DFT results

GaPdU (P$\bar{6}$2m, no. 189), (10$\bar{1}$0) surface, 17.6 Å film / PBEsol / net magnetic moment μ: 0.77 μB per atom
FePt$_{5}$ (P4/mmm, no. 123), (110) surface, 5.8 Å film / PBEsol / net magnetic moment μ: 0.64 μB per atom
NbRu$_{3}$, slab model of the (0001) surface, about 9 Å thick, with Co for the outermost Ru / HSE06 / net magnetic moment μ: 0.68 μB per atom
Cl$_{6}$Cu$_{2}$Mo (R$\bar{3}$, no. 148), two-dimensional structure, 2 layers / rev-vdW-DF2 / net magnetic moment μ: 0.22 μB per atom
CoHfIrSc (F$\bar{4}$3m, no. 216) / BEEF-vdW / net magnetic moment μ: 0.25 μB per atom
Cr$_{2}$HfMn$_{6}$Zr$_{3}$ (R3m, no. 160) / LDA / net magnetic moment μ: 0.24 μB per atom
ScFe4Si2 (P42/mnm) / PBEsol / net magnetic moment μ: 0.49 μB per atom
perovskite CrInO$_{3}$, (001) surface, 5.2 Å film / r²SCAN+rVV10 (remark: not the ground state) / net magnetic moment μ: 0.60 μB per atom
AlCrF$_{6}$ (R$\bar{3}$, no. 148) / LDA / net magnetic moment μ: 0.38 μB per atom
Cu$_{3}$Ni$_{5}$Ru (Imm2, no. 44) / PBEsol / net magnetic moment μ: 0.39 μB per atom
Ir$_{6}$MnW (P$\bar{6}$m2, no. 187) / vdW-DF2 (remark: not the ground state) / net magnetic moment μ: 0.32 μB per atom
Gd$_{2}$O$_{2}$Te (I4/mmm, no. 139), (101) surface, 11.2 Å film / PBEsol+SOC / net magnetic moment μ: 2.78 μB per atom
Au$_{2}$Zr, slab model of the (100) surface, about 7 Å thick, with Cu for the outermost Au / HSE12s / net magnetic moment μ: 0.19 μB per atom
Fe$_{2}$Mn (Fmmm, no. 69) / LDA / net magnetic moment μ: 1.61 μB per atom
Fe2PtPdNi2 (P4/mmm), (101) surface, 10.2 Å film / HSE06 (remark: doubtful: the cells may be in different spin or electronic states, so their differences needn't come from the stated change) / net magnetic moment μ: 1.48 μB per atom
Co$_{5}$Ga$_{4}$Mn (P4/mmm, no. 123), (101) surface, 11.1 Å film / r²SCAN+rVV10 (remark: doubtful: the run may have ended in a false, metastable or unconverged electronic or spin state) / net magnetic moment μ: 0.80 μB per atom
Mn2FeGa (F-43m), (110) surface, 4.0 Å film / HISS / net magnetic moment μ: 2.75 μB per atom
IrSi$_{3}$Tb (I4mm, no. 107) / HSE06 (remark: doubtful: the run may have ended in a false, metastable or unconverged electronic or spin state) / net magnetic moment μ: 1.16 μB per atom
CoPd$_{8}$ (I4/mmm, no. 139) / r2SCAN / net magnetic moment μ: 0.57 μB per atom
I$_{6}$KMnSb (P312, no. 149), (11$\bar{2}$0) surface, 15.1 Å film / r²SCAN+rVV10 / net magnetic moment μ: 0.56 μB per atom
CaF$_{6}$Mn (C2/m, no. 12), (010) surface, 5.7 Å film / r²SCAN+rVV10 / net magnetic moment μ: 0.38 μB per atom
AlFe$_{3}$Y$_{2}$ (P6$_{3}$/mmc, no. 194), (10$\bar{1}$0) surface, 8.9 Å film / PBEsol / net magnetic moment μ: 0.81 μB per atom
Fe$_{4}$NiPt (Pmmm, no. 47) / r2SCAN (remark: doubtful: it relaxed to a cell whose proportions differ from the given one's by over 8%) / net magnetic moment μ: 2.17 μB per atom
FeMn$_{12}$NiPd$_{2}$ (Amm2, no. 38) / PBEsol (remark: doubtful: the cells may be in different spin or electronic states, so their differences needn't come from the stated change) / net magnetic moment μ: 0.06 μB per atom